compound & system & theory & remark & result \\
\hline
a free-standing (100) film of 8 cation layers cut from tetragonal (P42/nmc) Hf0.5Zr0.5O2 & indexed on a 3.6 × 3.6 × 5.2 Å cell, Hf and Zr in alternate planes, with 1 × (3 O replaced by 2 N) on each face per 37 Å² cell & r2SCAN+rVV10 & not checked against measurements; it may have no barrier to the lower form; only metastable; the k-mesh can miss a band edge & electron affinity (from the bulk band edge, face with the higher vacuum level) 1.64 eV; electron affinity (from the bulk band edge, face with the lower vacuum level) 1.42 eV \\
isolated slab with 3 metal-atom layers built from bulk P21/c HfO2 in the (-111) orientation & with 4 H2O taken up on each face per 44 Å² cell & r2SCAN+rVV10 & not checked against measurements; some molecules are loosely bound and turn easily; sensitive to the arrangement of H; the k-mesh can miss a band edge & electron affinity (from the bulk band edge, mean of both faces) 0.93 eV \\